{"compound": "amorphous InGaZnO4 (cooled at 270 K/ps)", "system": "O atom (neighbours Ga at 1.95 Å (which has 5 O), Zn at 1.98 Å (4 O), Zn at 2.10 Å (5 O), In at 2.37 Å (6 O)), defect-free, quenched sample 4, 1 eV broadening, energy scale calibrated to ZnO's measured peak", "method": "LAK with a full core hole on r²SCAN geometries", "remark": "not checked against measurements; a learned potential made the glass", "O K-edge σ_abs at peak 1 of 3 [Mb]": 1.13, "oxygen K-edge photoabsorption cross section at peak 2 of 3 [Mb]": 0.85, "O K-edge XANES peak cross-section (peak 3 of 3) [Mb]": 0.59}